{"compound": "wurtzite AlN(0001) capacitor with short-circuited Cr(111) electrodes", "system": "8 cation planes thick, bcc Cr strained to fit the film, abrupt single-domain model, planes counted from the interface that the polarization points away from", "method": "r2SCAN+rVV10", "remark": "not checked against measurements; an electrode reconstructed", "Fermi-level density of states of cation layer 7 [per eV per cation]": 0.0034, "Fermi-level density of states of cation layer 8 [per eV per cation]": 0.017}